Simulation summary

orthorhombic strontium zirconium oxide in #62, Ag dopant on a Sr site, substituted fraction x = 1/8
functional: r²SCAN
total spin magnetic moment of the cell: 1 Bohr magnetons
maximum local spin moment: 0.339 Bohr magnetons

orthorhombic AgCNS in Pnnm, Fe substituting for Ag, 1 in 8
functional: GAM
total spin magnetic moment of the cell: 3 Bohr magnetons
maximum local spin moment: 2.781 Bohr magnetons

Sc2MnS4 in Fd-3m, neutral S vacancy, 28-atom cell
functional: r²SCAN
remark: not the ground state; doubtful: the moment doesn't fit the electron count, so bands are partly filled on this k-mesh
total spin magnetic moment of the cell: 18.36 Bohr magnetons
maximum local spin moment: 4.339 Bohr magnetons

rhombohedral Ba6Os2N6O in #148, neutral Li interstitial defect, supercell of 30 atoms
functional: HISS
total spin magnetic moment of the cell: 1 Bohr magnetons
maximum local spin moment: 0.666 Bohr magnetons

β-gallium monoselenide in #194, Ni dopant on a Ga site, substituted fraction x = 1/16
functional: HSE06+D3(BJ)
total spin magnetic moment of the cell: 1 Bohr magnetons
maximum local spin moment: 0.953 Bohr magnetons

HfMoO4 in I41/amd, Bi substituting for Mo, 1 in 4
functional: BLYP
total spin magnetic moment of the cell: 5 Bohr magnetons
maximum local spin moment: 1.494 Bohr magnetons

CsMnF4 in P4/n, neutral F vacancy (3-fold site), 24-atom cell
functional: HLE16
total spin magnetic moment of the cell: 17 Bohr magnetons
maximum local spin moment: 4.657 Bohr magnetons

trigonal NaNiO6I in #149, neutral I self-interstitial, supercell of 27 atoms
functional: rVV10+U
remark: doubtful: the moment doesn't fit the electron count, so bands are partly filled on this k-mesh
total spin magnetic moment of the cell: 4.199 Bohr magnetons
maximum local spin moment: 1.566 Bohr magnetons

monoclinic TiPt2CuAl2 in #10, Fe dopant on a Pt site (12-fold site), substituted fraction x = 1/12
functional: r²SCAN
remark: doubtful
total spin magnetic moment of the cell: 3.06 Bohr magnetons

Ca4IrO6 in R-3c, Ge substituting for O, 1 in 24
functional: PBEsol
total spin magnetic moment of the cell: 2 Bohr magnetons
maximum local spin moment: 0.389 Bohr magnetons

orthorhombic TaVO5 in #26, neutral Cu interstitial defect, supercell of 28 atoms
functional: r²SCAN
total spin magnetic moment of the cell: 1 Bohr magnetons
maximum local spin moment: 0.464 Bohr magnetons

monoclinic W4SiSe7 in #8, large pair separation
functional: LDA
remark: doubtful
total spin magnetic moment of the cell: 0.001 Bohr magnetons

monoclinic Sr2Cu2HfSe5 in #12, Co dopant on a Cu site, with 25% cobalt
functional: r²SCAN
total spin magnetic moment of the cell: 2 Bohr magnetons
maximum local spin moment: 1.921 Bohr magnetons

tetragonal barium titanium oxide in #99, W dopant on a Ti site, substituted fraction x = 1/8
functional: revM06
remark: doubtful
total spin magnetic moment of the cell: 0.500 Bohr magnetons
maximum local spin moment: 0.144 Bohr magnetons

alpha-arsenic(III) telluride, vanadium dopant on a Te site (site 3 of 3), substituted fraction x = 1/18
functional: HSE06+D3(BJ)
remark: doubtful: the k-mesh, or the interpolation on it, may be too coarse
total spin magnetic moment of the cell: 1 Bohr magnetons

Ruddlesden–Popper Sr4Cr3O10, S dopant on an O site (site 4 of 4), with 5% sulfur
functional: HISS
remark: not the ground state
total spin magnetic moment of the cell: 12 Bohr magnetons
maximum local spin moment: 1.990 Bohr magnetons